First-principles data

Task: estimate the r²SCAN+rVV10 with HSE06 band edges result for BAs(110) covered by AlInAs2(112) [zincblende (110)].
Answer: valence-band edge of AlInAs2 above that of BAs -0.25 eV and conduction-band edge of AlInAs2 above that of BAs -0.60 eV

Q: What does r²SCAN+rVV10 give for the interface between NiAl(110) and Sr-terminated SrHfO3(010) (remark: this method failed a lab check: a work of adhesion's change between two substrates)?
A: The work of separation is 1.07 J/m^2, the work of adhesion W_ad (at most 2γ_metal) is 1.07 J/m^2 and the wetting angle θ is 118 °.